potassium hexafluorotantalate (KTaF6) (P-31c) by r2SCAN → density ρ 3.29 g cm⁻³, energy above the lowest-energy combination of other phases 14 meV atom⁻¹, cohesive energy E_c 5.26 eV/atom
strontium zinc oxide (SrZnO2) (I-42d) by PBE → density ρ 5.16 g cm⁻³, energy above the lowest-energy combination of other phases 78 meV atom⁻¹, cohesive energy E_c 4.24 eV/atom
MgCu4In (F-43m) by r2SCAN → density ρ 7.66 g cm⁻³, cohesive energy E_c 3.40 eV/atom, density of states at the Fermi level 0.427 per eV per atom
tungsten oxytetrafluoride (WOF4) (Pca21) by r2SCAN → density ρ 4.57 g cm⁻³, energy above the lowest-energy combination of other phases 33 meV atom⁻¹, cohesive energy E_c 5.15 eV/atom [experiment: WOF4 (monoclinic, C2/m): density 5.07 g/cm³]